compound & space group & theory & median of the energy distribution of optical transitions [eV] \\
\hline
TiZrSi$_{2}$O$_{8}$ & I$\bar{4}$m2, tetragonal & HSEsol & 9.732 \\